Calculated properties

Q: What does DFT-PBEsol give for the (010) surface of Ca2ZrO4 (calcium zirconium oxide) (space group Pbam) (4.9 Å thick film)?
A: The E_vac − E_CBM is 1.58 eV.

Q: What does SG4 give for a neutral tungsten vacancy in TaW2Mo3 intermetallic (space group P4/mmm) (24 atoms per supercell, pure elements as reference) (remark: doubtful: it includes the strain energy of another functional's geometry)?
A: The energy of formation is 4.32 eV.

Q: What does DFT (LDA) give for Sn substituting for Ge (site 2 of 3) in SiGe (space group C2) (1 in 15) (remark: doubtful: it includes the strain energy of another functional's geometry)?
A: The ΔE_sub is 0.28 eV.

Task: estimate the DFT-PBEsol result for Y8InSn5 intermetallic (space group I-4).
Answer: mean density of states in a window of roughly ±0.4 eV centred on EF 0.608 states/eV per atom